DFT results

Nb2TiC3 [C2/m], neutral carbon monovacancy (site 1 of 2), 36 atoms per supercell by optB88-vdW → density of states within about 0.4 eV of the Fermi level 0.318 states/eV per atom
Ti3SiN2 [P63/mmc] by DFT-PBEsol → density of states within about 0.4 eV of the Fermi level 0.387 states/eV per atom
ordered PtS0.5Te1.5 [C2/m] by r2SCAN+D3(BJ) → density of states within about 0.4 eV of the Fermi level 0.234 states/eV per atom
Mo2Ru3Co3 [Amm2] by BEEF-vdW → density of states within about 0.4 eV of the Fermi level 0.940 states/eV per atom
Sc3Pd2Al3Si [P31m] by r2SCAN+D3(BJ)-ATM → density of states within about 0.4 eV of the Fermi level 0.440 states/eV per atom
ScRh2PtB [P4/mmm], neutral platinum antisite on the rhodium site, 30 atoms per supercell by DFT-r2SCAN → density of states within about 0.4 eV of the Fermi level 0.340 states/eV per atom
MoNi14Ga [P4/mmm], neutral H interstitial, 32-atom cell by GAM → density of states within about 0.4 eV of the Fermi level 1.242 states/eV per atom, spin polarisation near the Fermi level -53.03 %, net spin moment of the cell 9.803 μB, largest spin moment on one atom 0.808 μB
Pt3SeS3Te2 [P3m1] by WC → density of states within about 0.4 eV of the Fermi level 0.334 states/eV per atom
Ni6CuAgSnPb11 [Pm] by DFT-r2SCAN → density of states within about 0.4 eV of the Fermi level 0.488 states/eV per atom, energy of mixing from Ni6Cu2SnPb11 and Ni6Ag2SnPb11 in the Pm structure 3.042 meV/atom
Ga5AlSn [P4/mmm], neutral carbon interstitial, 28 atoms per supercell by vdW-DF2 → density of states within about 0.4 eV of the Fermi level 0.435 states/eV per atom
Rh2CoAl4 [P4/mmm], neutral Co-on-Rh antisite (site 2 of 2), 28-atom cell by MS0 → density of states within about 0.4 eV of the Fermi level 0.424 states/eV per atom
CaZn2GaAl [I-4m2], In substituting for Zn, 1 in 10 by DFT-HSE06 → density of states within about 0.4 eV of the Fermi level 0.259 states/eV per atom
LaSc2Zn [P4/mmm] by DFT-r2SCAN → density of states within about 0.4 eV of the Fermi level 1.138 states/eV per atom
La2AgGa10 [C2/m] by PBEsol+D3(BJ) → density of states within about 0.4 eV of the Fermi level 0.308 states/eV per atom
1T-TiSe2 [P-3m1] by rev-vdW-DF2 → density of states within about 0.4 eV of the Fermi level 0.348 states/eV per atom
Ca2Ga5Al3 [P-4m2], neutral Ga-on-Al antisite (5-fold site), 30-atom cell by DFT-r2SCAN → density of states within about 0.4 eV of the Fermi level 0.226 states/eV per atom
TaMo3S4Se4, phosphorus substituting for sulfur (site 2 of 4) in a sheet, on 1 of 12 sublattice sites by DFT-r2SCAN → density of states within about 0.4 eV of the Fermi level 0.350 states/eV per atom
Ti5Al2CN2 [R-3m] by optPBE-vdW → density of states within about 0.4 eV of the Fermi level 0.456 states/eV per atom
URhGa5 [P4/mmm], tantalum substituting for uranium, on 1 of 4 sublattice sites by mBEEF → density of states within about 0.4 eV of the Fermi level 0.759 states/eV per atom, spin polarisation near the Fermi level 42.12 %, net spin moment of the cell 5.706 μB, largest spin moment on one atom 1.956 μB
TaNb6C2N5 [P-6m2] by r2SCAN+D3(BJ)-ATM+SOC → density of states within about 0.4 eV of the Fermi level 0.363 states/eV per atom
TiO [P-62m] by DFT-HSE06 → density of states within about 0.4 eV of the Fermi level 0.079 states/eV per atom
V12Pt3As [Pmmm] by DFT-PBEsol (remark: doubtful: the average over energy may be far from the value at the Fermi level itself, and can even change the other way) → density of states within about 0.4 eV of the Fermi level 1.121 states/eV per atom
RhPtGe2 [Pmn21] by DFT-HSE06 → density of states within about 0.4 eV of the Fermi level 0.145 states/eV per atom
YSi3 [I4/mmm], tungsten substituting for yttrium (17-fold site), on 1 of 8 sublattice sites by optB88-vdW → density of states within about 0.4 eV of the Fermi level 0.391 states/eV per atom